monoclinic HfO2(-111) hydroxylated to 2.3 bridged and 2.3 terminal OH groups/nm², C atom (bonded to 3 H and N; one of 6 alike) of intact adsorbed SiH(NMe2)3, at a coverage of 0.76/nm² by PBEsol ΔSCF on r²SCAN+rVV10 geometries (remark: not checked against measurements) -> C 1s core-level shift relative to C bonded to 3 H and N in gas-phase SiH(NMe2)3 -0.67 eV
reaction Rh(acac)(CO)2* → Rh(CH3C(O)CHC(CH2)O)(CO)2* + H* on Rh(111), acac: acetylacetonate by rev-vdW-DF2 (remark: this method missed its lab check) -> barrier height from the adsorbed reactant to the transition state 0.35 eV, TS energy vs. gas-phase reactant -2.92 eV
wurtzite AlN doped with 50% In on the cation sites, 0 GPa, Al24In24N48 quasirandom supercell, single configuration by r²SCAN+rVV10 -> volume per cation site 25.41 Å³, c-to-a ratio 1.610, mean wurtzite internal parameter u 0.3800
gaseous Mo(NtBu)(NH2)2, name: diamido(tert-butylimido)molybdenum by ωB97M-V without VV10//ωB97X-D3(BJ) (remark: a ground state's spin is unsure) -> dipole moment μ 0.47 D
hydrolysis of the Si–N bond in the silicon nitride cluster model Si(NH2)2(OH)-NHSiH3 by water in aqueous solution, associative reaction in pure water with 3 more waters included explicitly by r²SCAN-D4/SMD//B3LYP-D4 (remark: this method missed its lab check) -> ΔG for forming the fourth intermediate, an adduct, from the isolated reactants at 25 °C 3.0 kJ mol⁻¹, Gibbs free energy at 25 °C of the fifth transition structure (breaking Si–N bond) referenced to the infinitely separated reactants 8.7 kJ mol⁻¹, ΔG of the product complex vs. separated reactants (25 °C) -52.7 kJ mol⁻¹
otherwise bare Si0.75Ge0.25(001)-2×1 surface, biaxially strained by −1.0% to match the in-plane lattice of Si, reaction H* + H* → H2(g) (recombinative desorption) at the two atoms of one dimer (Ge-H and Ge-H), A = 2.36 nm² per surface cell by r²SCAN+rVV10 (remark: one random arrangement of the alloy; other bonds change too; the surface rearranged as it relaxed) -> transition-state interatomic distance of the H–H bond made in the reaction 1.07 Å, TS bond length of the shorter of the two Ge–H bonds that are cleaved 1.70 Å, transition-state interatomic distance of the Ge–H bond broken in the reaction, larger of two values 1.99 Å, lower limit of the transition-state imaginary frequency 1157 cm⁻¹
an N dangling bond (backed by two Si) with added H near the interface of Si3N4 on Si(001), 4.4 Å into the amorphous Si3N4 from interface 1 by hybrid DFT (HSE06) (remark: one site in one model; a lower structure may be missing; not checked against measurements) -> ΔE_rxn for passivation (ref. molecular H2, E_F at Si midgap, neg. = exothermic) -1.69 eV
diamond cubic silicon, germanium–vacancy pair, charge -1, spin 3/2, about C3v symmetry, nucleus: Si with 4 Si at 2.36 to 2.37 Å, 2.36 Å from the atom with the most spin, mean of 6 alike by r²SCAN on HSE06 geometries (remark: the ground state is unsure; the isotropic part lacks core polarization) -> ²⁹Si a_iso -4.29 MHz, anisotropic ²⁹Si hyperfine constant b (A∥ = a + 2b) -1.25 MHz
one Ca atom on a free-standing 1H-WSe2 monolayer with a top-bottom Se vacancy pair at the closest possible separation by r²SCAN+rVV10 (remark: not checked against measurements) -> out-of-plane migration barrier through the layer from the landing site 4.34 eV
(101)-oriented alpha-cristobalite SiO2 with 4.9 Q3 Si-OH surface sites per nm², band of the antisymmetric C-H stretch of CH2 bonded to two C (one mode per cell) at the reacting site after the step O-H* + Ru(EtCp)(dmpd) → O-Ru(EtCp)* + Hdmpd (dmpd = 2,4-dimethylpentadienyl), in-plane cell area of 1.6 nm² by r²SCAN+rVV10 (remark: not checked against measurements; the product may have lower forms) -> out-of-plane IR intensity per cell 0.0 km/mol
monoclinic gallium oxide, sulfur dopant on an oxygen site, threefold-coordinated O site with two octahedral Ga neighbors, neutral charge state, defect concentration 1×10²⁰ cm⁻³ by PBEsol (partly with r²SCAN force constants) + T-matrix and Boltzmann transport (remark: the same calculation in r2SCAN missed its lab check) -> mean phonon-defect scattering rate τ⁻¹ at 1.5 THz from the force-constant perturbation V_K alone 0.44 ns⁻¹, mean phonon-defect scattering rate τ⁻¹ at 2 THz from the force-constant perturbation V_K alone 2.4 ns⁻¹, mean phonon-defect scattering rate τ⁻¹ at 3 THz from the force-constant perturbation V_K alone 15 ns⁻¹, mean phonon-defect scattering rate τ⁻¹ at 4 THz from the force-constant perturbation V_K alone 46 ns⁻¹, mean phonon-defect scattering rate τ⁻¹ at 6 THz from the force-constant perturbation V_K alone 49 ns⁻¹
appearance of Br⁺ from gaseous CrOBr under electron impact (co-products: CrO + 2 e⁻) by CCSD(T)//ωB97X-D3(BJ) (remark: not checked against measurements; some of this molecule's thresholds have a large triples correction) -> 0 K thermochemical threshold energy 15.54 eV
interstitial Ir atom in amorphous hydrogenated silicon nitride, a-SiN:H, containing 20 at.% H, total cell charge 0, mean over cells of the lowest-energy site by DFT (r2SCAN) (remark: not checked against measurements; the glass is a bond-switching model) -> incorporation energy with respect to bulk Ir 1.58 eV, solution energy relative to a free Ir atom -5.53 eV
NH2- and NH-containing a-Si3N4 in a rearranged atomic configuration, one impact of a neutral 25 eV Ar atom, target at 0 K, bombarded at normal incidence, line of incidence 1.12 Å from N (4.2 Å below the surface) and 0.41 Å from Si (5.2 Å below), depth zero at the highest host atom, negative on the vacuum side by r²SCAN molecular dynamics (remark: the total energy wasn't well conserved; one trajectory, not a mean; a learned potential made the glass) -> potential energy gained by the system at time 37.5 fs 6.22 eV, potential energy gained by the system at time 41.9 fs 8.37 eV, potential energy gained by the system at time 71.9 fs 13.81 eV, potential energy gained by the system at time 127.4 fs 10.29 eV, potential energy gained by the system at time 184.4 fs 9.20 eV, potential energy gained by the system at time 233.9 fs 5.99 eV
added Co atom in a-Si2N2O, q = 0, mean over supercells by HSE06 on r²SCAN geometries (remark: not checked against measurements; a learned potential made the glass; charge or spin leaves the guest in some cells; an electronic state is unsure; the guest binds to a flaw of the glass in some cells) -> energy barrier to migrate 10 Å from the most stable site 2.35 eV
gaseous In(acac)⁺, doublet, cation of: (acetylacetonato)indium by ωB97X-D3(BJ) -> zero point energy (ZPE) 3.000 eV
hydrogen-terminated 4H-SiC(0001) surface with one H bonded to each topmost Si, reaction Si-H* + Hf(NMe2)4 → Si-Hf(NMe2)3* + HNMe2 (Hf(NMe2)4 = tetrakis(dimethylamido)hafnium), surface cell area 0.98 nm², p = 10 Pa by transition-state theory on optB88-vdW//r²SCAN+rVV10 (remark: r2SCAN+rVV10 missed its lab check on sticking probabilities; from a constrained structure, not a true saddle; on the hexagonally stacked one of this polytype's two terraces; with estimated vibrations) -> log10 of the net turnover frequency in s⁻¹ at 150 °C, neglecting competing reactions -8.2, log10 of the net turnover frequency in s⁻¹ at 250 °C, neglecting competing reactions -7.7, log10 of the net turnover frequency in s⁻¹ at 350 °C, neglecting competing reactions -7.3, log10 of the net turnover frequency in s⁻¹ at 450 °C, neglecting competing reactions -7.0
wurtzite ZnO in P63mc, Cu on Zn's site next to N on O's site, charge 0, spin 1, about C1 symmetry, nucleus: N with 1 Cu at 1.82 Å and 3 Zn at 1.96 to 2.06 Å, part of the defect, 1.82 Å from the atom with the most spin by r²SCAN on HSE06 geometries (remark: in a test radical the isotropic part was over 25% off the all-electron value) -> ¹⁴N Fermi contact hyperfine constant 25.2 MHz, nitrogen-14 anisotropic hyperfine parameter (A∥ − a)/2 5.23 MHz
PF3⁻ + Ag DEA channel of gaseous Ag(PF3) by r²SCAN-D4//ωB97X-D3(BJ) (remark: not checked against measurements) -> 0 K thermochemical threshold energy 0.42 eV
hexagonal tungsten carbide (WC) in P-6m2, random distribution of H on the C sublattice, C-site fraction 24%, overall site fraction 11.8/100, no phonons, direction-averaged by r²SCAN + Kubo-Greenwood on PBEsol geometries (remark: not checked against measurements; not fully relaxed) -> ρ_0 164 μΩ·cm, residual electrical resistivity normalized by defect concentration 14 μΩ cm per % of sites
amorphous phase of InGaZnO4 (270 K/ps quench), Ga atom (bonded to 4 O at 1.82 to 1.89 Å), non-defective cell, melt-quench realization 2 by DFT (r2SCAN) (remark: such values missed their lab check; a learned potential made the glass) -> C_Q (e²qQ/h) of ⁷¹Ga 15.0 MHz, quadrupolar asymmetry parameter η_Q 0.38
gas-phase reaction Ca(acnac)2 → Ca(acnac) + acnac, acnac: 4-methylamino-3-penten-2-onato by ωB97M(2)//PBE0-D3(BJ) (remark: not checked against measurements) -> bond dissociation enthalpy (BDE) at 298 K 462.4 kJ mol⁻¹
wurtzite AlN co-doped with Ca on 8.33% of cation sites and O on 8.33% of anion sites, 0 GPa, Al44Ca4N44O4 quasirandom supercell, single configuration by DFT (LDA) (remark: the same calculation in r2SCAN+rVV10 missed its lab check) -> k_t^2 10.8 %
one N atom replacing one O atom in amorphous In-Ga-Zn oxide (In:Ga:Zn atomic ratio 5:1:3), O site originally coordinated by Zn (2.06 Å) and three In (2.09, 2.12 and 2.46 Å) by hybrid DFT (HSE06) (remark: a learned potential made the glass; not checked against measurements, and a related check on crystals missed; a single hole may be bound too weakly; one site in one model) -> effective Hubbard correlation energy U of the defect 0.32 eV
La,F-codoped polar orthorhombic Hf0.5Zr0.5O2 (Pca2₁) with La on 12.5% of cation sites and F on 6.25% of anion sites, fully relaxed, one Hf14Zr14La4O60F4 SQS, uniform switching through the tetragonal P4_2/nmc structure by DFT (LDA) (remark: the same calculation in r2SCAN+rVV10 missed its lab check; the tetragonal structure is distorted; real films switch at far lower fields) -> intrinsic coercive field for forward switching, from the steepest slope of the energy path 9.3 MV/cm, intrinsic switching field from the maximum slope of the energy path, backward 7.4 MV/cm
amorphous Al2O3 with 7.2 OH per 100 Å² of surface, reaction O-H* + MoCl5 → O-MoCl4* + HCl at a full inhibitor layer of trichloro(propyl)silane (bound by Si(nPr)Cl3 + H* → SiC3H7Cl2* + HCl; 2.7 per nm²), A = 1.11 nm² per cell by optB88-vdW//r²SCAN+rVV10 (remark: not checked against measurements; one patch of a glass that a learned potential made; the slab has a lower form) -> ΔE_TS (vs. separated reactants) 0.41 eV, activation energy from the adsorbed state 1.48 eV, change in transition-state energy on inhibition, inhibited minus uninhibited, most favourable site on each surface 1.64 eV, reaction energy with the products still adsorbed, referenced to the separated reactants -0.17 eV, reaction energy to the fully separated products, referenced to the separated reactants -0.38 eV
ZrO2:Al,F (P21/c monoclinic) with 12.5% cation-site Al and 6.25% anion-site F, 0 GPa, Zr28Al4O60F4 quasirandom supercell, single configuration by r²SCAN+rVV10 -> effective coordination number of fluorine 1.9, mean bond length of fluorine atoms 2.069 Å
gas-phase reaction SiH3(NHMe) → SiH2 + MeNH2 by transition-state theory on ωB97M(2)//PBE0-D3(BJ) (remark: not checked against measurements) -> log10 of the HPL rate constant k∞ in s⁻¹ at 200 °C -19.6, log10 of the HPL rate constant k∞ in s⁻¹ at 300 °C -13.9, log10 of the HPL rate constant k∞ in s⁻¹ at 400 °C -9.8
Ni(111) slab carrying adsorbed Ni(cyclo[C(CHCH3)CHCHCHCH]) by rev-vdW-DF2 -> Bader charge on the adsorbate (net) -0.30 e, ΔΦ upon adsorption (1 adsorbate per 0.85 nm²) -1.38 eV, ω_max of the adsorbate (harmonic) 3083 cm⁻¹
amorphous In-Ga-Zn-O (In:Ga:Zn = 1:1:4), Zn atom (neighbours O at 1.85, 1.89 and 1.92 Å; nearest metal Zn at 2.77 Å; 2.44 Å from the defect) at an O vacancy (charge +2; the missing O was bonded to 1 In and 3 Zn; nearest metals Zn at 2.4 Å, Zn at 2.4 Å, Zn at 2.4 Å, In at 2.6 Å and Zn at 3.1 Å) by HSE06 on r²SCAN geometries (remark: such values missed their lab check; a learned potential made the glass; includes a lasting rearrangement of the glass) -> QCC C_Q for Zn-67 55.6 MHz, quadrupolar asymmetry parameter η_Q 0.41
gas-phase dissociative ionization e⁻ + Ir(hfac)(C2H4)2 → Ir(hfac)(C2H4)⁺ + C2H4 + 2 e⁻, hfac: hexafluoroacetylacetonato by ωB97M-V//ωB97X-D3(BJ) (remark: not checked against measurements) -> 0 K thermochemical threshold energy 9.98 eV
Al(acac) adsorbed on Al-terminated θ-CuAl2(001) precovered with 10.9 O per nm², 1.46 nm² cell, acac: acetylacetonate by optB88-vdW//rev-vdW-DF2 (remark: the same calculation in rev-vdW-DF2 missed its lab check on clean surfaces; the surface itself rearranges; the layer rearranges into a lower form than its reference; may include a further rebuilding of the surface) -> formation energy taking Al(s), CH4(g), H2O(g) and H2(g) as the reference states 2.01 eV, ΔE_ads relative to the clean surface (positive = weaker adsorption) -0.52 eV